Calculated properties

| compound | symmetry | functional | result |
|---|---|---|---|
| LaIrGa | P63/mmc | r2SCAN meta-GGA | mean Bader basin volume (La) 21.5 Å³; mean Bader basin volume (Ir) 28.4 Å³; mean Bader basin volume (Ga) 17.2 Å³ |
| Ba6Nb5S17 | P1, triclinic | r²SCAN+rVV10 | mean Bader basin volume (Ba) 26.5 Å³; mean Bader basin volume (Nb) 12.4 Å³; mean Bader basin volume (S) 27.3 Å³ |